Computed values

aluminum nitride (AlN), Al-site Zr neighboring Al-site Sc, charge -1, spin 1, about Cs symmetry, nucleus: Al with 4 N at 1.83 to 1.90 Å, 3.24 Å from the atom with the most spin, mean of 2 alike by DD-PBE0 on HSE06 geometries (remark: the sign means little, as η is near 1) -> aluminum-27 nuclear quadrupole coupling eQV_zz/h -3.04 MHz